Calculated properties

- gas-phase reaction TiCl3(SH) → TiCl3 + SH: PBE0-D3(BJ) Ti-S distance to the leaving ligand in the reactant 2.254 Å, total Wiberg-Mayer bond order to the leaving ligand 1.16, relaxed force constant of the bond that breaks 220 N/m, Bader charge on the leaving ligand in the reactant -0.40 e, electronic dissociation energy to unrelaxed fragments 298 kJ/mol
- gas-phase reaction TiCl3(StBu) → TiCl3 + StBu: PBE0-D3(BJ) Ti-S distance to the leaving ligand in the reactant 2.227 Å, total Wiberg-Mayer bond order to the leaving ligand 1.24, relaxed force constant of the bond that breaks 226 N/m, Bader charge on the leaving ligand in the reactant -0.33 e, electronic dissociation energy to unrelaxed fragments 296 kJ/mol
- gas-phase reaction Ti(NMe2)4(SMe2) → Ti(NMe2)4 + Me2S: PBE0-D3(BJ) (remark: a ligand is only loosely held) Ti-S distance to the leaving ligand in the reactant 4.396 Å, total Wiberg-Mayer bond order to the leaving ligand 0.00, Bader charge on the leaving ligand in the reactant 0.00 e, electronic dissociation energy to unrelaxed fragments 26 kJ/mol